- antiperovskite La3AlN in Pm-3m: MS2 (remark: doubtful: it includes the strain energy of another functional's geometry) formation energy from the elements -0.82 eV/atom
- Os1 Si1 in P63/mmc, hexagonal wurtzite as starting point: DFT (PBEsol) crystallographic density Dx 10.54 g/cc, mean distance to the closest neighbouring atom 2.347 Å, unit-cell parameter a 4.065 Å, c-axis lattice parameter 4.807 Å, minimum pair distance r_min around Os sites 2.347 Å; vs measured: Os1 Si1 (FeSi type, P213): density = 13.71 g/cm³
- ordered NbWAs1.5P2.5 in Cm: TPSS (remark: doubtful: the average over energy may be far from the value at the Fermi level itself, and can even change the other way) DOS within ~0.4 eV of EF 0.296 states/eV per atom
- In3BAs3Bi in Amm2: DFT (PBEsol) (remark: without LO-TO splitting) top zone-centre optical mode 572 1/cm
- Ge4 Si7 Sn1 in Cm, +1.5% uniaxial deformation along [010]: DFT (r2SCAN) unit-cell parameter a 20.51 Å, unit-cell parameter b 4.020 Å, c-axis lattice parameter 6.845 Å, crystallographic density Dx 3.775 g/cc, mean distance to the closest neighbouring atom 2.393 Å, distance from silicon to the closest atom in its first coordination shell 2.335 Å
- Al1 F5 Ni1 in C2/m: DFT (r2SCAN) total magnetic moment per atom 0.00 μ_B/atom
- WS3 in Pm-3m, +2.4% biaxial strain in the (111) plane, other dimensions held: GFN1-xTB (tight binding) (remark: without LO-TO splitting) top zone-centre optical mode 360 1/cm
- ordered GaP0.6As0.4 in R3m: GFN1-xTB (tight binding) second-order elastic constant C44 32.01 GPa
- NaMnF4 in Cmmm: PW91 largest single-site spin moment (m_max) 3.642 Bohr magnetons; vs measured: NaMnF4 (P21/c): ordered moment = 3.52 μB (for Mn, neutron diffraction)
- Ba1 K2 O4 Sn1 in C2/m, (100) biaxial strain, ε∥ = +3.6%, ε⊥ = 0: HSE06@PBE calculated band gap 3.02 eV
- CO2 in P6222: DFT (PBEsol) lowest q = 0 optical phonon frequency ν_opt (minus sign if imaginary) -244.9 1/cm, relative permittivity εr (electronic contribution, averaged over directions) 3.317, zero-frequency electronic refractive index (directional average) 1.821, double refraction (ne − no) -0.002; vs measured: CO2 (cubic): refractive index = 1.4 (at 589 nm, solid CO2)
- ordered CdSe0.5Te0.5 in R3m, biaxially strained by -1.5% in the (0001) plane: DFT (PBEsol) ΔE vs. the undeformed cell 3.732 meV per atom, average in-plane normal stress (+ tensile, − compressive) -1.182 GPa
- Ca1 H1 Li1 O4 Sn1 in P21: PBE+D3(BJ) (remark: doubtful: it includes the strain energy of another functional's geometry) formation energy from the elements -1.95 eV/atom
- Al2 N1 P1 in R-3m: PET-OMAD-S (machine-learned potential) formation energy from the elements -0.56 eV/atom
- Mg1 S6 Sn1 Y2 in P-6m2: PW91 (remark: doubtful: it includes the strain energy of another functional's geometry) formation energy from the elements -1.31 eV/atom
- Fe1 Ni7 in Cmmm, +1.2% uniaxial deformation along [001]: DFT (PBEsol) total magnetic moment per atom 0.86 μ_B/atom
- calcite-type NaNO3, biaxially strained by -2% in the (0001) plane: DFT (PBE) ΔE vs. the undeformed cell 2.410 meV per atom, average in-plane normal stress (+ tensile, − compressive) -1.251 GPa
- Al1 Cr4 Cu1 S8 in F-43m, biaxially strained by +2% in the (111) plane: DFT (PBE) total magnetic moment per atom 0.85 μ_B/atom
- 8H-SiC in P63mc, (0001) biaxial strain, ε∥ = +1.5%, ε⊥ = 0: CHGNet 0.3.0 (machine-learned potential) ΔE vs. the undeformed cell 6.725 meV per atom, average in-plane normal stress (+ tensile, − compressive) 6.131 GPa
- Li2 Pb1 in Fd-3m, keeping the Ga2Pb lattice: DFT-LDA DOS within ~0.2 eV of EF 0.460 states/eV per atom
- Ge2 Sn1 in C2/m: PBE+D3 DOS within ~0.2 eV of EF 0.059 states/eV per atom
- B1 In1 N2 in R3m, under 10 GPa: DFT (PBEsol) volume change -5.030 %
- SbI3, sheet, +0.8% biaxial strain in its plane: HSE06@PBE CBM depth below vacuum 3.79 eV
- Cd4SeTe3 in Pmm2, -4.5% biaxial strain in the (100) plane: DFT (PBEsol) V/N 31.2 Å³ per atom
- ordered Cd0.5Zn0.5SiO3 in R3: DFT (PBEsol) (remark: doubtful) direction-averaged hole mass mh (harmonic mean) 2.026 m_0
- C1 N1 Ta2 in P3m1, (0001) biaxial strain, ε∥ = -3%, ε⊥ = 0: DFT (r2SCAN) DOS within ~0.2 eV of EF 0.503 states/eV per atom, Fermi velocity averaged over the Fermi surface 3.985 10⁵ m/s, ΔE vs. the undeformed cell 38.96 meV per atom, average in-plane normal stress (+ tensile, − compressive) -16.24 GPa
- Hf2ZrTiO8 in Amm2: DFT (PBEsol) unit-cell parameter a 3.529 Å, unit-cell parameter b 7.040 Å, c-axis lattice parameter 10.34 Å, crystallographic density Dx 8.069 g/cc, mean distance to the closest neighbouring atom 1.999 Å
- B2 BeNi, biaxially strained by +0.8% in the (001) plane: DFT (PBEsol) crystallographic density Dx 6.486 g/cc, mean distance to the closest neighbouring atom 2.241 Å, distance from beryllium to the closest atom in its first coordination shell 2.241 Å, distance from Be to its farthest first-shell neighbor 2.241 Å, lattice strain perpendicular to the (001) planes -1.082 %; vs measured: unstrained BeNi (Pm-3m): density = 6.252 g/cm³ (X-ray density)
- rhombohedral Sb in R-3m, (0001) biaxial strain, ε∥ = +2%, ε⊥ = 0: SevenNet-0 (machine-learned potential) ΔE vs. the undeformed cell 6.414 meV per atom, average in-plane normal stress (+ tensile, − compressive) 1.491 GPa
- ordered Al0.5Ga0.5As in Ima2: GFN1-xTB (tight binding) V/N 22.8 Å³ per atom
- B1 Fe1 Ni1 in Ima2: DFT-LDA DOS within ~0.2 eV of EF 0.853 states/eV per atom, spin polarization around the Fermi energy -33.99 %, largest single-site spin moment (m_max) 1.580 Bohr magnetons
- NiAs-type TiTe in P63/mmc: DFT (PBEsol) DOS within ~0.2 eV of EF 0.634 states/eV per atom